DFT results

amorphous In-Ga-O with In:Ga = 1:2, O atom (bonded to 1 In and 2 Ga; 3.44 Å from the defect) at interstitial H (charge +1; as a hydroxyl; nearest metals Ga at 2.3 Å, Ga at 2.7 Å, In at 2.7 Å, Ga at 2.8 Å and Ga at 2.9 Å) by LAK on r2SCAN geometries (remark: such values missed their lab check; a learned potential made the glass; includes a lasting rearrangement of the glass) → quadrupole coupling C_Q of ¹⁷O 4.69 MHz
first transition state in aqueous cleavage of the W-O bond of WO2(OH)-OWO2OH (cluster model of WO3) by HF2⁻ with NH4⁺, 3 further explicit waters, etchant at 1 mol/L, its parts already together, a path on which the metal first binds the new group; at this point: W-F forms and H transfer by ωB97M-V/SMD//B3LYP-D4 → W-O Wiberg bond order (bond to the leaving group) 0.82, intrinsic atomic orbital charge on the central W 2.08 e, intrinsic atomic orbital charge on the leaving O -0.83 e, W-F Wiberg bond order (forming bond) 0.05
ruthenium monosilicide in Pm-3m, freestanding (110) thin film (t = 1.44 nm), 7-atomic-layer-thick film by DFT-r2SCAN → density of states at the Fermi level 0.255 states/(eV atom)
hexagonal lanthanum(III) oxide, C at the O position, μ_tot(q = +6) = 0 μB, μ_tot(q = +5) = 1 μB, q = +5 in a metastable atomic configuration by DFT-HSE06 (remark: it has rearranged away from the named sites; one charge is never the lowest (negative U); an unsure charge correction) → mass-weighted displacement ΔQ between the charge states (+6/+5) 7.18 amu^½ Å, largest displacement of an atom between the charge states (+6/+5) 0.74 Å
an O vacancy with added 2 H near the interface of Al2O3 on Al0.25Ga0.75N(0001), 0.8 Å into the amorphous Al2O3 from interface 1, the Ga face, (0001), of Al0.25Ga0.75N against Al2O3 by DFT-HSE06 (remark: one site in one model; the passivant doesn't stay bonded at the defect; this method missed its lab check) → isotropic Ga-69 hyperfine coupling of the atom with the most spin (charge state +1) 1526.6 MHz
wurtzite AlN in P63mc, Sr on Al's site, charge 0, spin 1/2, about Cs symmetry, nucleus: Al with 4 N at 1.85 to 1.90 Å, 1.9 Å from the atom with the most spin, mean of 2 alike by DFT-HSE06 (remark: the isotropic part lacks core polarization) → isotropic ²⁷Al hyperfine coupling a -25.9 MHz, axial ²⁷Al hyperfine coupling b (A∥ = a + 2b) 0.69 MHz
a free-standing (100) film of 8 cation layers cut from tetragonal (P42/nmc) Hf0.5Zr0.5O2, indexed on a 3.6 × 3.6 × 5.2 Å cell, Hf and Zr in alternate planes, with 1 × (3 O replaced by 2 N) on each face per 37 Å² cell by r2SCAN+rVV10 (remark: not checked against measurements; the bare film is only metastable; it may have no barrier to the lower form; only metastable) → energy change from the bare film (per 3 O replaced by 2 N, taking up NH3 and giving off H2O, negative if favorable) 4.519 eV, change in ionisation energy from the bare film (from the bulk band edge, mean of both faces) -0.89 eV
β-Si3N4(0001) with 6.0 NH2 and 6.0 NH per nm², band of the Si-N stretch of NH2 bonded to Si (2 modes per cell) at the reacting site after the step N-H* + Si(nPr)Cl3 → N-Si(nPr)Cl2* + HCl, 1.5 nm² cell by r2SCAN+rVV10 (remark: such values missed their lab check in r2SCAN+rVV10; the product may have lower forms) → harmonic wavenumber of the band's lowest mode 838 cm-1, harmonic wavenumber of the band's highest mode 853 cm-1, harmonic wavenumber (as seen by a field normal to the surface) 852 cm-1, harmonic wavenumber (as seen by a field parallel to the surface) 840 cm-1
WSi2 in I4/mmm, Cl migration by the interstitial mechanism, at the highest saddle for diffusion in three dimensions, Cl next to 4 Si and 1 W, host Si displaced off the lattice sites by DFT-r2SCAN (remark: rough, from a coarse k-mesh) → relaxation volume 27.0 Å³
a single In adatom on Au(111) by RPBE (remark: the same calculation in r2SCAN+rVV10 missed its lab check on barriers) → hopping diffusion barrier in the easiest direction 0.036 eV, barrier for exchange with a surface atom 0.439 eV
borophosphosilicate glass with a 3:2:14 molar ratio of boron to phosphorus to silicon (model composition Si28B6P4O75), reaction P-O + H2S → P-SH + H-O of one molecule with one P-O bond, one representative bond, r = 1.59 Å, attacked atom P (neighbors O ×4), leaving atom O (neighbors P ×1, Si ×1, bond angle 129°) by r2SCAN+rVV10 (remark: the glass is a bond-switching model) → zero-point correction to the energy of the molecule beside the bond before it reacts (relative to the free gas and the empty glass) 0.09 eV, zero-point correction to the reaction energy (from the free gas and the empty glass) 0.14 eV
TiN(111), with a full layer of F in the places of the next N, recoil ejection of F from the surface, kick along the outward normal to the F atom, which has 3 F-Ti bonds to the surface and lies 0.02 Å below the highest atom, 0.93 nm² cell at 0 K, one trajectory after a recoil of 7.286 eV by r2SCAN molecular dynamics → kinetic energy of the F along the normal (at 6.41 fs) 6.28 eV, kinetic energy of the F along the normal (at 13.59 fs) 4.64 eV, kinetic energy of the F along the normal (at 20.55 fs) 3.46 eV, kinetic energy of the F along the normal (at 30.39 fs) 2.39 eV, kinetic energy of the F along the normal (at 42.17 fs) 1.74 eV, kinetic energy of the F along the normal (at 53.34 fs) 1.43 eV
zinc-blende gallium monoarsenide, defect pair of Zn at the Ga position and the As vacancy, μ_tot(q = +1) = 1 μB, μ_tot(q = 0) = 0 μB, q = 0 in a metastable atomic configuration by DFT-HSE06 (remark: one charge is never the lowest (negative U)) → mass-weighted displacement ΔQ between the charge states (+1/0) 9.40 amu^½ Å, largest displacement of an atom between the charge states (+1/0) 0.85 Å
h-BN-like AlN with 8.33% Y substitution on the cation sublattice, layers constrained to be planar, in-plane lattice fixed to that of wurtzite (0001) at -2% biaxial strain, one Al44Y4N48 special quasirandom structure by r2SCAN+rVV10 (remark: not checked against measurements) → energy relative to the wurtzite film 567.6 meV per formula unit
CuAu-ordered GaAlAs2 in P-4m2, vanadium (V, which isn't a vacancy) on Al's site, an ordered alloy by DD-RSH-CAM (remark: this method missed its lab check on levels) → emission width at 300 K (hole capture at charge -1) 0.27 eV
amorphous In-Zn-O with In:Zn = 5:1, O atom (of a hydroxyl; neighbours In at 2.23 Å (which has 5 O), In at 2.23 Å (5 O), In at 2.27 Å (6 O); H at 0.988 Å; 0.99 Å from the defect) at interstitial H (charge +1; as a hydroxyl; nearest metals In at 2.6 Å, In at 2.8 Å, In at 2.9 Å, In at 2.9 Å and In at 3.1 Å), spectrum broadened by 1 eV, photon energies calibrated using the experimental ZnO peak by LAK with a full core hole on r2SCAN geometries (remark: such values missed their lab check; a learned potential made the glass) → onset of the O K-edge absorption (where the cross-section reaches 0.25 Mb) 533.52 eV, centroid of the O K-edge absorption (over 528 to 548 eV) 539.33 eV, peak energy of the O K-edge absorption (1st of 3 peaks) 535.6 eV, peak energy of the O K-edge absorption (2nd of 3 peaks) 537.6 eV, peak energy of the O K-edge absorption (3rd of 3 peaks) 545.6 eV
c-boron nitride, defect pair of Be at the B position and Be at the B position, charge -1, spin 1/2, about C2v symmetry, nucleus: N with 4 B at 1.56 to 1.58 Å, 5.11 Å from the atom with the most spin, mean of 2 alike by DFT-HSE06 → isotropic ¹⁴N hyperfine coupling a 1.69 MHz, axial ¹⁴N hyperfine coupling b (A∥ = a + 2b) 1.14 MHz, quadrupole coupling eQVzz/h of ¹⁴N 0.06 MHz, net spin on the atom (in its Voronoi cell) 0.017 electrons, net s spin on the atom (in its PAW sphere) 0.001 electrons, net p spin on the atom (in its PAW sphere) 0.014 electrons
amorphous In-Zn-O with In:Zn = 2:1, In atom (bonded to 5 O; 2.88 Å from the defect) at an O vacancy holding two H (charge +2; as one H on metal and a hydroxyl; the missing O was bonded to 2 In and 2 Zn; nearest metals Zn at 2.2 Å, In at 2.2 Å, Zn at 2.3 Å, In at 2.6 Å and In at 2.9 Å) by HSE06 on r2SCAN geometries (remark: such values missed their lab check, which had only other elements; a learned potential made the glass; includes a lasting rearrangement of the glass) → quadrupole coupling C_Q of ¹¹⁵In -316 MHz
reaction SiH4* + F* → SiH3* + HF* on Si-terminated NbSi2(10-12) precovered with 16.3 F per nm², cell cross-section 1.53 nm^2 by optB88-vdW//rev-vdW-DF2 (remark: not checked against measurements; the surface itself rearranges; it may split as it lands; the layer rearranges into a higher form than its reference, and a lower one may exist; the layer has a lower arrangement that the search missed; may include a further rebuilding of the surface) → reaction energy (each species adsorbed separately) 1.54 eV
a single Sn adatom at a close-packed step of Rh(100) by DFT-PBEsol (remark: the same calculation in r2SCAN+rVV10 missed its lab check on barriers) → hopping barrier on the upper terrace 0.763 eV, hopping barrier along the step's foot 0.512 eV, barrier for descending the step by a hop, from its upper edge 1.109 eV, Ehrlich-Schwoebel barrier by a hop (descent saddle less terrace saddle) 0.427 eV, barrier for descending the step by exchange, from its upper edge 1.416 eV, Ehrlich-Schwoebel barrier by exchange (descent saddle less terrace saddle) 0.734 eV
reaction Ti(N(CH3)2)2Cl2* → Ti(CH3NCH2)(N(CH3)2)Cl2* + H* on Al-terminated Al3Ti(110) precovered with 17.1 H per nm², cell cross-section 1.4 nm^2 by r2SCAN+rVV10//rev-vdW-DF2 (remark: the same calculation in rev-vdW-DF2 missed its lab check on clean surfaces' barriers; the barrier may be far too high, as the path may not begin at the reactant's lowest pose; the layer rearranges into a higher form than its reference, and a lower one may exist; the search may have missed a lower arrangement of the layer; the barrier may be too low, as DFT didn't follow the whole path) → energy of the transition state relative to the gas-phase reactant -0.16 eV, energy of the transition state less that on the clean surface, both relative to the gas 0.46 eV
niobium(III) nitride in P-6m2, Ge at the N position, chemical-potential range limited by precipitation of the pure elements or by vacancies forming spontaneously, without other compounds as competing phases by PBEsol on r2SCAN geometries (remark: not checked against measurements) → solution energy (Nb-rich, Ge from bulk Ge) 3.74 eV, solution energy (N-rich, Ge from bulk Ge) 6.40 eV
amorphous In-Ga-Zn oxide (In:Ga:Zn = 1:1:2), O atom (bonded to 2 In and 2 Zn; 3.67 Å from the defect) at interstitial H (charge -1; as a hydroxyl; nearest metals Zn at 2.2 Å, In at 2.4 Å, Zn at 2.4 Å, Zn at 2.7 Å and Zn at 3.0 Å) by LAK on r2SCAN geometries (remark: such values missed their lab check; a learned potential made the glass; it may ionize in a larger cell; metals trap two of the electrons, and in HSE06 such forms are almost never as stable as charge +1; the sign means little, as η is near 1) → quadrupole coupling C_Q of ¹⁷O 2.59 MHz
a shorted capacitor of wurtzite Al0.67Sc0.33N (0001) between Mo(110) electrodes, 8 cation planes thick, ordered alloy with zigzag chains of the rarer cation, bcc Mo strained to fit the film, abrupt single-domain model, with 1/3 N removed and 1/3 O added for each outermost cation at its top interface, polarized toward the top interface, at the interface that the polarization points away from by r2SCAN+rVV10 (remark: not checked against measurements) → distance from the film's outermost cations to the electrode's first plane 2.55 Å, buckling of the electrode's first plane 0.28 Å, Bader charge of the nearer half of the electrode 3.26 e/nm², mean Bader charge of the film's outermost N -2.02 e, greatest height of the film's N beyond its outermost cations 0.86 Å
gas-phase reaction AlMeCl2(NMe3) → AlMeCl2 + NMe3 by a collision-limit estimate on PBE0-D3(BJ) (remark: not checked against measurements) → log10 of an upper bound on the high-pressure rate constant in s⁻¹ (200 °C) 2.3, log10 of an upper bound on the high-pressure rate constant in s⁻¹ (300 °C) 5.2, log10 of an upper bound on the high-pressure rate constant in s⁻¹ (400 °C) 7.3
O3/m-WO3(001) (clean surface), intact molecule, surface coverage 0.92 nm^-2 by r2SCAN+rVV10 → adsorption energy (negative if bound) -0.69 eV
gaseous Si(OMe)3(acac), name: (acetylacetonato)trimethoxysilane by PBE0-D3(BJ)//ωB97X-D3(BJ) (remark: not checked against measurements) → vertical ionization energy 8.61 eV, adiabatic ionization energy 7.89 eV, vertical electron affinity 0.27 eV, adiabatic electron affinity 0.88 eV, anion vertical detachment energy 1.32 eV
zinc-blende ZnSe, N at the Se position, tetrahedral T_d center with net charge -1 by RPBE at r2SCAN's lattice → mean distance from N to 4 Zn neighbours (for the defect's N, 64-site cell, one k-point) 1.976 Å
interstitial oxygen near the interface of SiO2 with Si0.5Ge0.5(001) pseudomorphically strained to Si, depth 0.1 Å in Si0.5Ge0.5 (interface 1), 2-fold Si coordination for q = 0, 2-fold for q = -2 by HISS (remark: one site in one model; a metastable level in HSE06; its rebonding leaves an atom further out short of a bond; the same calculation in HSE06 missed its lab check) → transition level above valence band of Si0.5Ge0.5 (-1/-2) 0.77 eV
MoOF4* → MoOF3* + F* on Mo(110) already carrying 10.7 × 10¹⁴ CO/cm², cell cross-section 1.12 nm^2 by rev-vdW-DF2 → Mo-F distance in the transition state (breaking bond) 2.64 Å, magnitude of the transition state's imaginary frequency (rigid slab) 52 cm-1, net Bader charge on the adsorbate in the transition state -0.45 e, zero-point correction to the forward barrier -0.02 eV
non-crystalline Ta2O5 carrying 4.7 OH per nm² of surface, surface O atom (bonded to Ta, and to Al of the adsorbate; 0.2 Å below the adsorbate-free surface's top heavy atom) beside the adsorbed product of the step O-H* + O-AlMeCl* → (O)2AlCl* + CH4 (earlier: AlMe2Cl monomer binds at O-H and loses Me as CH4), areal coverage of 0.79 per square nanometer by HSE06 ΔSCF on r2SCAN+rVV10 geometries (remark: its lab check passed, but had no case like this; one small patch, and a learned potential made the glass; the surface is metastable, as it has a lower form; the product may have lower forms) → core-level O 1s binding energy (from the vacuum level of the adsorbate-free surface, calibrated to one measured line) 535.04 eV, core-level O 1s binding-energy shift (relative to the substrate's own line) -0.27 eV
dried amorphous SiO2, with strained, exposed Si and 1.4 free OH per nm², C atom (bonded to H, 2 C and Mg; C-C 1.37 to 1.48 Å, C-Mg 2.34 Å) of intact adsorbed MgCp2, coverage 0.69 per nm² by r2SCAN on r2SCAN+rVV10 geometries (remark: one small patch, and a learned potential made the glass; the surface is metastable, as it has a lower form; partly dissociated, with a bond stretched by over 18%; at best metastable, as a reacted form is lower; less sure, as electrons probably drifted into a level that the hole pulls down) → Bader charge of C (with the core hole, counting its charge) -1.32 e, adsorbate's gain of Bader electrons with the core hole (which overstates the charge transfer) 0.12